Computed values

a free-standing (001) film of 6 cation layers cut from polar orthorhombic (Pca21) Hf0.5Zr0.5O2, polar axis c, Hf and Zr in alternate planes, at +1.5% biaxial strain, with 1 × (OH⁻ added on the positive face and H⁺ added on the negative face) per 27 Å² cell
functional: HSE06 on r2SCAN+rVV10 geometries
remark: not checked against measurements; sensitive to the arrangement of H; the k-mesh can miss a band edge
bulk-referenced electron affinity (positive polarization face): 1.92 eV
EA (bulk band edge, negative polar face): 1.51 eV

a free-standing (001) film of 6 cation layers cut from tetragonal (P42/nmc) ZrO2, indexed on a 3.6 × 3.6 × 5.2 Å cell, at -3% biaxial strain, bare
functional: HSE06 on r2SCAN+rVV10 geometries
remark: not checked against measurements; the k-mesh can miss a band edge
average bulk-based EA of the two surfaces: 2.93 eV

unsupported 6-cation-layer (100) slab cleaved from ferroelectric o-HfO2 (Pca21), [001] polar axis, nitrogen replacing surface oxygen, 1 × (2 N for 3 O) per face per 25 Å²
functional: one-shot HSE06 on r2SCAN+rVV10 orbitals and geometries
remark: not checked against measurements; the k-mesh can miss a band edge
average bulk-based EA of the two surfaces: 2.37 eV